DFT results

KB₂SbO₆ [R3̄, #148], Ti substitutional on Sb, 1-in-4 replacement / vdW-DF2 / total spin magnetic moment of the cell 1 μ_B / max. atomic spin moment ms 0.112 μ_B
ilmenite zinc tin trioxide, Sc substitutional on Sn, Sc doping level: 25% / WC / total spin magnetic moment of the cell 1 μ_B / max. atomic spin moment ms 0.066 μ_B
NiWO₄ (nickel(II) tungstate) [P2/c, #13], Sb substitutional on W, Sb doping level: 25% / AM05 (remark: not the ground state) / total spin magnetic moment of the cell 7.026 μ_B / max. atomic spin moment ms 1.466 μ_B
pyrochlore indium pyrosilicate, Cd substitutional on In, 1-in-8 replacement / DFT-PBEsol / total spin magnetic moment of the cell 1 μ_B / max. atomic spin moment ms 0.092 μ_B
1T-vanadium(IV) selenide, Ta substitutional on vanadium, 1-in-9 replacement / HSE06+D3(BJ) / total spin magnetic moment of the cell 10 μ_B / max. atomic spin moment ms 1.696 μ_B
Nb₄Rh₅As₅ [C2, #5], Fe substitutional on Rh (7-fold site), 1-in-10 replacement / r²SCAN+rVV10 / total spin magnetic moment of the cell 1 μ_B / max. atomic spin moment ms 1.365 μ_B
ordered InP₀.₅As₀.₃₇₅Sb₀.₁₂₅ [P3m1, #156], neutral P vacancy (site 3 of 4), calculated in a cell of 48 atoms / DFT-r2SCAN (remark: doubtful: the moment doesn't fit the electron count, so bands are partly filled on this k-mesh) / total spin magnetic moment of the cell 0.501 μ_B / max. atomic spin moment ms 0.045 μ_B
monoclinic tungstic oxide [P2₁/c, #14], Ge substitutional on W (site 2 of 2), 1-in-8 replacement / DFT (LDA) / total spin magnetic moment of the cell 2.001 μ_B / max. atomic spin moment ms 0.510 μ_B